Task: estimate the DFT (r2SCAN) result for Cd2SeTe (P3m1) (+1.5% biaxial strain in the (0001) plane).
Answer: lowest zone-centre optic mode frequency (negative when imaginary) 31.37 1/cm

Q: What does PBE+D3(BJ) give for ordered Cd0.5Hg0.5S (P-4m2) (+2.25% [110]/[001] shear strain)?
A: The lowest zone-centre optic mode frequency (negative when imaginary) is 30.36 1/cm.

Task: estimate the DFT (LDA) result for 2H-gallium(II) sulfide (+3% (0001) biaxial strain).
Answer: lowest zone-centre optic mode frequency (negative when imaginary) 20.96 1/cm

Task: estimate the MACE-MPA-0 (machine-learned potential) result for WZ gallium(III) arsenide (-3% (0001) biaxial strain).
Answer: lowest zone-centre optic mode frequency (negative when imaginary) 67.06 1/cm

Task: estimate the DFT (PBE) result for wurtzite InSb (P63mc).
Answer: lowest zone-centre optic mode frequency (negative when imaginary) 29.63 1/cm

Task: estimate the DFT (PBEsol) result for ordered Ga0.25Al0.75Sb0.5As0.5 (R3m).
Answer: lowest zone-centre optic mode frequency (negative when imaginary) 42.35 1/cm

Q: What does PET-MAD-S 1.6 (machine-learned potential) give for ordered AlP0.5As0.25Sb0.25 (Cm)?
A: The lowest zone-centre optic mode frequency (negative when imaginary) is 69.86 1/cm.

Task: estimate the DFT (r2SCAN) result for BaCaSn2O6 (Amm2) (on the lattice of BaCaTi2O6).
Answer: lowest zone-centre optic mode frequency (negative when imaginary) -66.86 1/cm, average electronic part of the relative permittivity 3.876 and n_avg (long-wavelength limit, mean over directions) 1.969

Task: estimate the MACE-MPA-0+D3(BJ) (machine-learned potential) result for 1T-tin(IV) selenide (-2% (0001) biaxial strain).
Answer: lowest zone-centre optic mode frequency (negative when imaginary) 119.0 1/cm

Q: What does MACE-MPA-0 (machine-learned potential) give for FePtNi2 (Fm-3m)?
A: The lowest zone-centre optic mode frequency (negative when imaginary) is 135.2 1/cm.

Q: What does DFT (r2SCAN) give for SrAl2TiO6 (I-42m)?
A: The lowest zone-centre optic mode frequency (negative when imaginary) is -319.6 1/cm.

Task: estimate the DFT (PBEsol) result for cubic potassium fluorosilicate (Fm-3m) (uniaxial strain ε = +1.5% along [111]).
Answer: lowest zone-centre optic mode frequency (negative when imaginary) 33.83 1/cm, average electronic part of the relative permittivity 1.912, n_avg (long-wavelength limit, mean over directions) 1.383 and birefringence (ne − no) 0.000
In the lab, unstrained K2SiF6 (I1_1 type, Fm-3m) shows a refractive index of 1.3391 (at 589 nm).

Task: estimate the PBE+D3(BJ) result for orthorhombic calcium bromide (+2.4% (100) biaxial strain).
Answer: lowest zone-centre optic mode frequency (negative when imaginary) 45.47 1/cm

Task: estimate the MACE-MPA-0+D3(BJ) (machine-learned potential) result for sulvanite Cu3VS4.
Answer: lowest zone-centre optic mode frequency (negative when imaginary) 94.32 1/cm

Task: estimate the PET-OMAD-S (machine-learned potential) result for In2BP2As (Imm2).
Answer: lowest zone-centre optic mode frequency (negative when imaginary) 69.60 1/cm

Q: What does PBE+D3(BJ) give for WSTe (R3m) (+1.5% shear strain between [0001] and [1-100])?
A: The lowest zone-centre optic mode frequency (negative when imaginary) is 152.0 1/cm.

Q: What does DFT (r2SCAN) give for ZrN (P63/mmc) (+1% uniaxial strain along [0001], other dimensions held)?
A: The lowest zone-centre optic mode frequency (negative when imaginary) is 169.6 1/cm.

Q: What does SevenNet-l3i5+D3(BJ) (machine-learned potential) give for ordered Cd0.25Zn0.75O (Amm2) (biaxially strained by +4.5% in the (001) plane, cell otherwise fixed)?
A: The lowest zone-centre optic mode frequency (negative when imaginary) is 70.29 1/cm.

Task: estimate the DFT (PBEsol) result for ordered Hg0.5Zn0.5Te (R3m) (+2.4% (0001) biaxial strain).
Answer: lowest zone-centre optic mode frequency (negative when imaginary) 24.55 1/cm

Task: estimate the DFT (PBE) result for AlB2-type scandium diboride (P6/mmm).
Answer: lowest zone-centre optic mode frequency (negative when imaginary) 413.0 1/cm

Q: What does DFT (PBE) give for B27 titanium monosilicide (+3% strain along [010], no Poisson relaxation)?
A: The lowest zone-centre optic mode frequency (negative when imaginary) is 165.6 1/cm.

Task: estimate the DFT (PBEsol) result for an atomically thin sheet of iridium dioxide (IrO2) (both in-plane lattice constants changed by +0.5%).
Answer: lowest zone-centre optic mode frequency (negative when imaginary) 394.7 1/cm

Task: estimate the DFT (PBE) result for BaCd2P2 (P-3m1) (-1.6% (0001) biaxial strain).
Answer: lowest zone-centre optic mode frequency (negative when imaginary) 68.10 1/cm

Task: estimate the DFT (PBEsol) result for Sr2ZnN2 (I4/mmm).
Answer: lowest zone-centre optic mode frequency (negative when imaginary) 110.1 1/cm

Task: estimate the DFT (r2SCAN) result for Al2PAs (P3m1) (+1% uniaxial strain along [11-20]).
Answer: lowest zone-centre optic mode frequency (negative when imaginary) 52.43 1/cm, average electronic part of the relative permittivity 7.797 and n_avg (long-wavelength limit, mean over directions) 2.792

Task: estimate the DFT (r2SCAN) result for vacancy-ordered double perovskite cesium tin(IV) bromide (Fm-3m) (using the Cs2SnCl6 cell parameters).
Answer: lowest zone-centre optic mode frequency (negative when imaginary) 47.67 1/cm

Q: What does DFT (PBEsol) give for zirconium diselenide (ZrSe2) (P21/c)?
A: The lowest zone-centre optic mode frequency (negative when imaginary) is 51.07 1/cm.

Q: What does revPBE+D3(BJ) give for wurtzite AlP (P63mc) (+1% biaxial strain in the (0001) plane)?
A: The lowest zone-centre optic mode frequency (negative when imaginary) is 96.15 1/cm and the average electronic part of the relative permittivity is 8.054.
Measurements on unstrained AlP (zinc-blende, F-43m) find an electronic permittivity of 7.5.

Task: estimate the DFT (PBE) result for an atomically thin sheet of ScSbSeTe2 (both in-plane lattice constants changed by +2.4%).
Answer: lowest zone-centre optic mode frequency (negative when imaginary) 42.42 1/cm

Task: estimate the MACE-MPA-0 (machine-learned potential) result for LaLuSc2O6 (P4/mmm).
Answer: lowest zone-centre optic mode frequency (negative when imaginary) -307.8 1/cm

Q: What does PET-OMat-S (machine-learned potential) give for TiWAl4 (F222)?
A: The lowest zone-centre optic mode frequency (negative when imaginary) is 24.87 1/cm.

Q: What does r²SCAN+rVV10 give for boron nitride (BN) (P63/mmc) (+2% (0001) biaxial strain)?
A: The lowest zone-centre optic mode frequency (negative when imaginary) is 27.86 1/cm.